First-principles data

tetragonal InRuO4 [No. 109] by r²SCAN → total magnetic moment per atom 0.00 μB per atom
monoclinic Ti2VO5 [No. 9] by r2SCAN+U → ρ 4.40 g/cm³
monoclinic CdZn2S3 [No. 9] by r²SCAN → average volume per atom 21.3 Å3/atom
monoclinic SnV4O12 [No. 13] by HSE06 → total magnetic moment per atom 0.00 μB per atom
Li2Zr6BCl15 [I4/mmm] by r2SCAN+rVV10 → formation enthalpy -2.10 eV/atom
orthorhombic Tb(SeO3)I [No. 62] by r2SCAN+rVV10 → formation enthalpy -2.03 eV/atom
rhombohedral ZrTiC [No. 160] by r²SCAN → ρ 5.51 g/cm³, energy relative to competing phases 61 meV per atom, E_coh per atom 6.68 eV/atom, Fermi-level density of states 0.59 per eV per atom
La2TlN [Cmcm], (151) surface by r²SCAN → work function Φ 2.62 eV
orthorhombic strontium orthoborate (Sr3(BO3)2) [No. 58] by r²SCAN → bulk elastic modulus 85 GPa
tetragonal Ba3Fe2O6 [No. 139] by r²SCAN (remark: with most of the surface rearranged) → degree of elongation of the equilibrium particle shape 1, flatness of the Wulff construction 1.571, average surface energy γ_avg of the Wulff particle 0.62 J/m², formation energy of a 5-nanometer particle -2.350 eV/atom, equilibrium morphology sphericity 0.87
Cs2KBi2Br9 [P-3m1] by r2SCAN+rVV10 → modulus of elasticity in shear 7 GPa, modulus of elasticity 19 GPa
triclinic Zn7PbSi8Sb4As12 [No. 1] by r2SCANh → calculated band gap 0.63 eV